Simulation summary

[HSE06-D3(BJ)//r2SCAN+rVV10] F-terminated Si(100)-(2×1) (one F per dimer atom), etch step (*Ge)(*Si)(*SiF)SiF + F(g) → (*Ge)(*SiF)SiF2 + *Si• (F• breaking the Si-Si back bond; Ge in place of one of the site's Si neighbours), 1.18 nm² surface cell (remark: its k-points omit Γ, so the gap may be too wide): computed band gap of the thin slab before the reaction step, including surface states = 1.88 eV, position of the slab's highest filled level prior to reaction, with the vacuum level set to zero = -7.10 eV, lowest unoccupied level of the slab relative to the vacuum level before reaction = -5.21 eV, computed band gap Eg of the thin slab after reaction (surface states included, any gas-phase product removed) = 1.03 eV, E_HOMO of the reacted slab (E_vac = 0, any gas product removed) = -6.72 eV, vacuum-referenced energy of the slab's lowest unoccupied state after reaction and desorption of any volatile product = -5.69 eV